## ZnGa2SnAs4 (No. 121)
HSE06 results
enthalpy of formation: -0.35 eV atom⁻¹

## BeSnP2 (No. 156)
r²SCAN results
enthalpy of formation: 0.01 eV atom⁻¹

## LiPdH3 (No. 221)
r²SCAN results
enthalpy of formation: -0.30 eV atom⁻¹

## Zr3Re3O (No. 227)
r²SCAN results
enthalpy of formation: -1.08 eV atom⁻¹

## TaNbN2 (P-3m1)
r²SCAN results
enthalpy of formation: -1.32 eV atom⁻¹

## Ac2Be2O5 (No. 15)
r²SCAN results
enthalpy of formation: -3.33 eV atom⁻¹

## IrPTe (No. 29)
r²SCAN results
enthalpy of formation: -0.58 eV atom⁻¹

## LaC6O (P-3m1)
r²SCAN results
enthalpy of formation: -0.80 eV atom⁻¹

## Ra2TiSnO6 (No. 225)
HSE06 results
enthalpy of formation: -2.62 eV atom⁻¹

## LaPt4Cu (No. 187)
r²SCAN results
enthalpy of formation: -0.78 eV atom⁻¹

## Ga2GeAs2 (No. 44)
r²SCAN+rVV10 results
enthalpy of formation: -0.32 eV atom⁻¹

## Ti5O9(SO3) (No. 2)
HSE06 results
enthalpy of formation: -2.79 eV atom⁻¹

## LiAu2Sn (Fm-3m)
r²SCAN results
enthalpy of formation: -0.35 eV atom⁻¹

## MgSiTeO6 (P42nm)
r²SCAN results
enthalpy of formation: -2.10 eV atom⁻¹

## ZrRu3C (No. 221)
r²SCAN results
enthalpy of formation: -0.37 eV atom⁻¹

## LaRuSi3 (No. 65)
r²SCAN results
enthalpy of formation: -0.57 eV atom⁻¹

## Rb7Hf2Re3O12(BO3)4 (No. 2), nonmagnetic calculation
r²SCAN results
enthalpy of formation: -2.44 eV atom⁻¹

## NiAs-type VTe
r²SCAN results
enthalpy of formation: -0.63 eV atom⁻¹

## Ni2InO4 (No. 227)
r²SCAN results
enthalpy of formation: -1.33 eV atom⁻¹

## La4RuCI2 (No. 164)
r²SCAN results
enthalpy of formation: -0.89 eV atom⁻¹

## Tl2AgAl3Si3O12 (No. 143)
r²SCAN results
enthalpy of formation: -2.63 eV atom⁻¹

## Li2BeGeS4 (No. 33)
r²SCAN results
enthalpy of formation: -1.08 eV atom⁻¹

## Sr7LaSi16 (No. 65)
r²SCAN+rVV10 results
enthalpy of formation: -0.42 eV atom⁻¹

## SbBrF2 (No. 29)
r²SCAN+D4 results
enthalpy of formation: -1.86 eV atom⁻¹

## CrSi2-type WAl2
r²SCAN results
enthalpy of formation: -0.02 eV atom⁻¹

## AlWO4 (No. 2)
r²SCAN+U results
enthalpy of formation: -2.62 eV atom⁻¹

## YTc2 (C2/c)
r²SCAN results
enthalpy of formation: -0.14 eV atom⁻¹

## LaAlN2 (No. 122)
r²SCAN results
enthalpy of formation: -1.43 eV atom⁻¹

## CdZnSn2As4 (No. 82)
rev-vdW-DF2 results
enthalpy of formation: -0.14 eV atom⁻¹

## HgZnBe2Te4 (No. 7)
r²SCAN+rVV10 results
enthalpy of formation: -0.39 eV atom⁻¹

## BP (P63mc)
r²SCAN+rVV10 results
enthalpy of formation: -0.49 eV atom⁻¹
lab value: BP (cubic, F-43m): formation enthalpy = -27.6 kcal/mol, or -0.598 eV/atom (298 K)

## SiPN3 (No. 9)
r²SCAN results
enthalpy of formation: -0.81 eV atom⁻¹